Calculations on the (100) TaIrNiZn surface in I$\bar{4}$m2, No. 119 (5.8 Å film) with MVS yield an electron work function of 4.62 eV. Calculations on a neutral vacancy on the strontium sublattice in sodium strontium orthoborate in P2$_1$/c, No. 14 (48-atom cell) with r²SCAN yield a mean radial shift ⟨Δr⟩ of the defect's first neighbours (negative if inward) of 0.170 angstrom and a largest host-atom relaxation distance of 0.337 angstrom. Calculations on a neutral vacancy on the mercury sublattice in Ag$_2$HgGeTe$_4$ in I$\bar{4}$, No. 82 (32-atom cell, from the pure elements) with SevenNet-0+D3(BJ) (machine-learned potential) yield an E$_{form}$ of 0.65 eV. Calculations on the (10$\bar{1}$0) ordered Cs$_{0.5}$K$_{0.5}$NaTe surface in P$\bar{3}$m1, No. 164 (9.3 Å film) with r²SCAN yield a surface formation energy of 0.50 J m⁻². With r²SCAN, we obtain for SrMgGe in Pnma, No. 62 an atomic volume of 25.8 Å³/atom. With GGA-PBEsol, we obtain for the (11$\bar{2}$0) Pb$_4$SnSe$_4$Te surface in R$\bar{3}$m, No. 166 (4.3 Å film) an E$_{vac}$ − E$_{CBM}$ of 3.45 eV. With GGA-PBEsol, we obtain for the (10$\bar{1}$0) Ti$_3$Co$_2$Cu surface in P$\bar{3}$m1, No. 164 (14.5 Å film) an average nearest-neighbor distance of 2.423 angstrom, a separation of the film's two opposite outermost atomic planes of 13.00 angstrom and a shortest interatomic distance of 2.193 angstrom. Calculations on neutral phosphorus on the nitrogen site (site 2 of 2) in In$_3$NPSb in Cm, No. 8 (36-atom cell) with r²SCAN+D3(BJ) yield an average DOS within approximately ±0.4 eV of the Fermi level of 0.111 states/eV per atom. With PET-OMat-S (machine-learned potential), we obtain for the (110) surface of TiNb2Mn3 in P4/mmm (6.4 Å film) a surface formation energy of 2.39 J m⁻². Calculations on a neutral N interstitial in Ti3WMo2B4 in Amm2 (30-atom cell, from the pure elements) with HSE06 (remark: doubtful: it includes the strain energy of another functional's geometry) yield an E$_{form}$ of -0.16 eV. Calculations on the (100) Ag$_2$Cu$_3$ surface in P4/nmm, No. 129 (11.5 Å film) with GGA-PBEsol yield an electron work function of 4.40 eV. Calculations on neutral tin on the bismuth site in Ba$_2$SnBiO$_6$ in Fm$\bar{3}$m, No. 225 (40-atom cell) with GGA-PBEsol yield an average DOS within approximately ±0.4 eV of the Fermi level of 0.089 states/eV per atom.